With r²SCAN+rVV10, we obtain for the (1 1 0) surface plane of galena (PbS) (Fm3̄m) (10.4 Å thin film) a surface formation energy of 0.7 J/m².
Calculations on the (001) surface of Fe2Si (I4/mmm) (4.4 Å film) with LDA (remark: doubtful: it includes the strain energy of another functional's geometry) yield a surface formation energy of 3.7 J/m².
Calculations on the PdNiSi₂(0 1 0) surface (P2₁/m) (10.1 Å thin film) with MACE-MPA-0 (machine-learned potential) yield a surface formation energy of 1.6 J/m².
With r²SCAN, we obtain for the ThReB₄(0 1 0) surface (Cmmm) (9.5 Å thin film) a surface formation energy of 2.4 J/m².